{"formula": "WFe4Zn", "sg": "F-43m", "xc": "r²SCAN", "mean density of states in a window of roughly ±0.4 eV centred on EF [states/eV per atom]": 0.594, "spin polarization around the Fermi energy [%]": 17.98, "maximum local spin moment [μB]": 2.348}
{"formula": "CaNb2Ir2", "sg": "I4/mmm", "case": "neutral Nb vacancy, 25-atom cell, from the pure elements", "xc": "r²SCAN", "formation energy E_f [eV]": 2.50}
{"formula": "Cd3Hg4STe6", "sg": "Cm", "xc": "r²SCAN", "cell parameter a [Å]": 15.17, "b [Å]": 4.586, "cell length c [Å]": 13.67, "conventional unit cell angle β [degrees]": 95.53}
{"formula": "CdZn2O3", "sg": "Cmc21", "xc": "GGA-PBEsol", "remark": "doubtful: the gap is so narrow that the bands may be inverted", "electron band mass [m0]": 0.06}
{"formula": "MgBeZn2O4", "sg": "I-42m", "case": "Al_Mg, on 1 of 4 sublattice sites", "xc": "mBJ", "calculated widest DOS gap near the Fermi level EF [eV]": 3.587, "calculated highest occupied to lowest unoccupied eigenvalue gap [eV]": 0.000}
{"formula": "La4As2TeS", "sg": "Imma", "xc": "r²SCAN", "cell volume per atom [Å³/atom]": 29.9}
{"formula": "SrZrO3", "sg": "Pnma", "case": "Mo_Zr, 12.5% Mo doping", "xc": "GGA-PBEsol", "remark": "doubtful: differences from other cells or methods may come from unequal k-meshes, smearings or other settings", "maximum local spin moment [μB]": 1.062}
{"formula": "ScHf2ZrN4", "sg": "P2/m", "case": "O_N (next to 3 Hf, 1 Sc and 2 Zr), on 1 of 16 sublattice sites", "xc": "HSE", "ΔE_sub [eV]": -1.22}
{"formula": "(001)-oriented VAlF5 surface", "sg": "Immm", "case": "11.3 Å slab", "xc": "PBEsol+U", "electron affinity [eV]": 4.25}
{"formula": "Ti5Se4", "sg": "I4/m", "case": "La substituting for Ti (7-fold site), 20% La", "xc": "DFT-LDA", "mean density of states in a window of roughly ±0.4 eV centred on EF [states/eV per atom]": 0.944}
{"formula": "In2Te", "case": "thin film exposing the (110) face, thickness t ≈ 12 Å", "xc": "HSE", "remark": "doubtful: this k-mesh is coarse for a metal", "E_vac − EF [eV]": 4.45}
{"formula": "Fe7Ni", "sg": "R-3m", "case": "neutral V_Fe (site 4 of 4), supercell of 32 atoms", "xc": "GGA-PBEsol", "mean radial displacement of the defect's first coordination shell (positive outward) [Å]": -0.075, "maximum atomic displacement in the host lattice [Å]": 0.083}
{"formula": "Mg3Au2Ag2", "sg": "R-3m", "case": "(0001) surface, 13.4 Å film", "xc": "r²SCAN", "remark": "doubtful", "E_vac − EF [eV]": 3.78}
{"formula": "LaCu2GeSi", "sg": "I4mm", "case": "Sb_Si, on 1 of 5 sublattice sites", "xc": "r²SCAN", "ΔE_sub [eV]": -0.04}
{"formula": "Ba2CuO2F2", "sg": "I4/mmm", "case": "neutral F vacancy, 35-atom cell, from the pure elements", "xc": "GGA-PBEsol", "formation energy E_f [eV]": 4.88}
{"formula": "(10-10)-oriented V3Mo3Sb2 surface", "sg": "R32", "case": "10.1 Å slab", "xc": "HSE", "mean density of states in a window of roughly ±0.2 eV centred on EF [states/eV per atom]": 0.524}
{"formula": "Co4Cu3Ag3Al4", "sg": "P-1", "xc": "r²SCAN", "density ρ [g cm⁻³]": 7.838, "average nearest-neighbor distance [Å]": 2.477, "cell parameter a [Å]": 4.591, "b [Å]": 5.605, "cell length c [Å]": 7.889, "average nearest-neighbor distance around Ag (CN = 12) [Å]": 2.706}
{"formula": "Pd9Ag2Sn", "sg": "P4/mmm", "case": "neutral Pd vacancy (site 3 of 4), 24-atom cell", "xc": "GGA-PBEsol", "mean density of states in a window of roughly ±0.4 eV centred on EF [states/eV per atom]": 0.841}
{"formula": "LaH2I", "sg": "R-3m", "xc": "optB88-vdW", "calculated bandgap energy [eV]": 2.08}
{"formula": "Sc2Sb", "sg": "P4/nmm", "xc": "GGA-PBEsol", "calculated bandgap energy [eV]": 0.00}
{"formula": "(100)-oriented Zr2TiSi2 surface", "sg": "P4/mbm", "case": "6.8 Å slab", "xc": "HISS", "calculated bandgap energy [eV]": 0.00}
{"formula": "VCoGe", "sg": "F-43m", "case": "P_Ge, on 1 of 8 sublattice sites", "xc": "GGA-PBEsol", "remark": "doubtful", "total spin magnetic moment of the cell [μB]": 0.205, "maximum local spin moment [μB]": 0.067}
{"formula": "Zr3TaSe8", "case": "neutral Zr vacancy (site 2 of 2) in a sheet, 36-atom cell, from the pure elements", "xc": "optPBE-vdW", "remark": "doubtful: it includes the strain energy of another functional's geometry", "formation energy E_f [eV]": 5.57}
{"formula": "(001)-oriented Rb2CdF4 surface", "sg": "I4/mmm", "case": "13.8 Å slab", "xc": "r2SCAN+rVV10", "IP [eV]": 6.05}